1. rhombohedral CsAcS₂ (R3̄m): the Bethe-Salpeter equation (on r2SCAN's bands) BSE binding energy of the lowest singlet exciton 0.427 eV, first bright exciton energy above S_1 51 meV, energy of the first non-dark singlet exciton relative to the lowest singlet 0.000 meV, total oscillator strength f_tot of the first bright exciton 1.93 per nm³, oscillator strength f of the lowest-energy bright exciton, maximized over light polarization 2.9 per nm³, exciton singlet–triplet splitting 119.6 meV
2. triclinic GaAl(H₂S)BrCl₅·H₂O (P1̄): the Bethe-Salpeter equation (on r2SCAN's bands) BSE binding energy of the lowest singlet exciton 1.784 eV, exciton singlet–triplet splitting 357.1 meV, oscillator strength f of the lowest-energy bright exciton, maximized over light polarization 0.3 per nm³, total oscillator strength f_tot of the first bright exciton 0.10 per nm³, energy of the first non-dark singlet exciton relative to the lowest singlet 5 meV, first bright exciton energy above S_1 5 meV